r²SCAN (on a learned potential's structures, which DFT didn't relax again where its forces were small, with any size correction from that potential's own relaxations) run on AlVO4 in P-1 finished: migration barrier for interstitial Cu along the easiest path = 1.37 eV
r²SCAN (on a learned potential's structures, which DFT didn't relax again where its forces were small, with any size correction from that potential's own relaxations) run on Gd2Zr2O7 in Amm2 (remark: here with no correction for the supercell's size) finished: migration barrier for interstitial Cu along the easiest path = 1.36 eV
r²SCAN (on a learned potential's structures, which DFT didn't relax again where its forces were small, with any size correction from that potential's own relaxations) run on Ca4Bi2O9 in P-3c1 finished: migration barrier for interstitial Cu along the easiest path = 0.68 eV
r²SCAN (on a learned potential's structures, which DFT didn't relax again where its forces were small, with any size correction from that potential's own relaxations) run on Ba6Al2Te3O18 in Immm, ion: Cu, by: interstitial, directions: 1 finished: migration barrier for interstitial Cu along the easiest path = 3.55 eV
r²SCAN+U (on a learned potential's structures, which DFT didn't relax again where its forces were small, with any size correction from that potential's own relaxations) run on Mg3Ge3V2O12 in I212121, ion: Cu, by: interstitial, directions: 1 (remark: here with no correction for the supercell's size) finished: migration barrier for interstitial Cu along the easiest path = 3.77 eV
r²SCAN (on a learned potential's structures, which DFT didn't relax again where its forces were small, with any size correction from that potential's own relaxations) run on Zr2Mo3C5 in P-6m2, ion: Cu, by: interstitial, directions: 1 finished: migration barrier for interstitial Cu along the easiest path = 3.12 eV
r²SCAN+U (on a learned potential's structures, which DFT didn't relax again where its forces were small, with any size correction from that potential's own relaxations) run on MnAl3Cr4O12 in P-1, ion: Cu, by: interstitial, directions: 1 (remark: here with no correction for the supercell's size) finished: migration barrier for interstitial Cu along the easiest path = 3.09 eV
r²SCAN (on a learned potential's structures, which DFT didn't relax again where its forces were small, with any size correction from that potential's own relaxations) run on Ca3In2Si3O12 in Ia-3d, ion: Cu, by: interstitial, directions: 1 finished: migration barrier for interstitial Cu along the easiest path = 0.31 eV
r²SCAN+U (on a learned potential's structures, which DFT didn't relax again where its forces were small, with any size correction from that potential's own relaxations) run on Mn3V2O8 in P4332, ion: Cu, by: interstitial, directions: 1 finished: migration barrier for interstitial Cu along the easiest path = 1.76 eV
r²SCAN (on a learned potential's structures, which DFT didn't relax again where its forces were small, with any size correction from that potential's own relaxations) run on α-Al2O3 in R-3c, ion: Cu, by: interstitial, directions: 1 finished: migration barrier for interstitial Cu along the easiest path = 1.80 eV
r²SCAN+U (on a learned potential's structures, which DFT didn't relax again where its forces were small, with any size correction from that potential's own relaxations) run on Mn15O16 in I41/amd, ion: Cu, by: interstitial, directions: 1 (remark: here with no correction for the supercell's size) finished: migration barrier for interstitial Cu along the easiest path = 3.35 eV
r²SCAN (on a learned potential's structures, which DFT didn't relax again where its forces were small, with any size correction from that potential's own relaxations) run on Ba8Zr3Ta4O24 in P-3m1 finished: migration barrier for interstitial Cu along the easiest path = 1.43 eV